* Li5Mn3F12 (P1): r2SCAN+U magnetic moment per atom 0.20 μB per atom
* Tl₂Pb₂Te₃ (I4̄): DFT (LDA) magnetic moment per atom 0.00 μB per atom
* TlOs₂O₄(PO₄) (C2): DFT (r2SCAN) magnetic moment per atom 0.00 μB per atom
* LaTaO₄ (I4₁/a): hybrid DFT (HSE06) magnetic moment per atom 0.00 μB per atom
* LiBaSb (P4/nmm): HSEsol magnetic moment per atom 0.00 μB per atom
* CsCuCl₃ (P3̄): r2SCAN+rVV10 magnetic moment per atom 0.00 μB per atom
* Mg₂FeO₄ (C2/m): r2SCAN+U magnetic moment per atom 0.00 μB per atom
* Fe₂SbO₆ (C2/m): DFT (r2SCAN) magnetic moment per atom 0.00 μB per atom
* Rb₂PtF₄ (I4/mmm): DFT-PBE magnetic moment per atom 0.00 μB per atom
* B2O3 (P63/m): r2SCAN+rVV10 magnetic moment per atom 0.00 μB per atom
* ScCoAl (R3̄m): DFT (r2SCAN) magnetic moment per atom 0.00 μB per atom
* BeBO₂Br (P2₁): r2SCAN+rVV10 magnetic moment per atom 0.00 μB per atom
* Bi₃O₃(OH)S (C2/m): r2SCAN+rVV10 magnetic moment per atom 0.00 μB per atom
* TlMgVO₄ (R3): DFT (r2SCAN) magnetic moment per atom 0.00 μB per atom
* Ag₂TaNbS₄ (R3m): DFT (r2SCAN) magnetic moment per atom 0.00 μB per atom
* Mn5AsTe4 (R-3m): DFT (r2SCAN) magnetic moment per atom 0.40 μB per atom